Computed values

With PBE, we obtain for orthorhombic Al2Au3Co3 in Fmmm a net magnetic moment of 0.33 μB/atom. With PBE, we obtain for FeB-type HfSi (remark: doubtful: it includes the strain energy of another functional's geometry) a formation energy of -0.80 eV/atom. Experiment gives it a formation enthalpy of -34 kcal/mol (298 K, listed as formation energy). With CHGNet 0.3.0 (machine-learned potential), we obtain for hexagonal Gd2O3 a shear modulus (Hill average) of 42.89 GPa, a Young's modulus (Hill average) of 117.5 GPa, an elastic constant C11 of 238.0 GPa, an elastic constant C12 of 155.5 GPa, an elastic constant C13 of 109.3 GPa and an elastic constant C33 of 168.6 GPa. Experiment gives Gd2O3 (monoclinic, C2/m) a shear modulus of 58 GPa (polycrystal, 293 K, zero porosity, read from graph). Experiment gives Gd2O3 (phase not stated) a Young's modulus of 124 GPa (ceramic, containing about 2% Tb, sintered at 1500 C). Calculations on hexagonal AlC6Ta8Ti in P-6m2 with PW91 yield a density of states within about 0.4 eV of the Fermi level of 0.453 states/eV per atom, a spin polarisation near the Fermi level of 4.49 % and a largest spin moment on one atom of 0.392 μB. Calculations on rhombohedral ordered Sc0.8Al0.1In0.1N in R-3m (at 9 gigapascals) with PET-OMAD-S+D3(BJ) (machine-learned potential) yield a volume of 10.3 Å³/atom. With PBE, we obtain for tetragonal ClOY in P4/nmm ((110) plane strained biaxially by +1.5%) an energy relative to the unstrained cell of 2.916 meV/atom and a mean in-plane stress, positive in tension of 1.881 GPa. Calculations on tetragonal AlCoFe2 in P4/mmm with MACE-MPA-0 (machine-learned potential) (remark: doubtful: it relaxed to a cell whose proportions differ from the given one's by over 8%) yield a formation energy of -0.13 eV/atom. Calculations on rhombohedral ordered W0.75Mo0.25 in R-3m ((0001) in-plane biaxial strain of +2%, no out-of-plane cell relaxation) with EAM (force field) yield an energy relative to the unstrained cell of 26.00 meV/atom and a mean in-plane stress, positive in tension of 12.56 GPa. Calculations on WMo2C3 in P-6m2 (at 6 GPa) with r²SCAN yield a volume of 10.2 Å³/atom. With rev-vdW-DF2, we obtain for trigonal Bi3GeSbTe7 in P3m1 (uniaxially strained by -2.4% along [11-20]) a lattice constant a of 4.358 Å, a lattice constant c of 24.15 Å, a density of 7.274 g/cm³, a mean distance to the nearest neighbour of 3.056 Å, a shortest distance from Bi to its first shell of neighbours of 3.064 Å and a longest distance from Bi to its first shell of neighbours of 3.271 Å. With MACE-MPA-0 (machine-learned potential), we obtain for rhombohedral C2MgO6Rb2 in R-3m (remark: without LO-TO splitting) a highest zone-center phonon frequency of 1354 cm-1. With r²SCAN, we obtain for ZrGeO4 in I-4m2 (+4.5% biaxial strain in the (110) plane) a calculated band gap of 3.18 eV. Calculations on tetragonal AsBaPPd2 in P4/mmm ((001) plane strained biaxially by +1%) with PBE yield a volume of 22.4 Å³/atom. Calculations on rhombohedral Ge2Si5 in R3m with PET-OMAD-S (machine-learned potential) yield a formation energy of 0.01 eV/atom. Calculations on tetragonal Ba2FeO6Ta in P4/mmm ((001) plane strained biaxially by -2%) with rev-vdW-DF2+U (remark: not the ground state) yield a net magnetic moment of 0.50 μB/atom. Calculations on cubic In3N4Y in Pm-3m with PBEsol (remark: doubtful) yield a density of states within about 0.2 eV of the Fermi level of 0.020 states/eV per atom.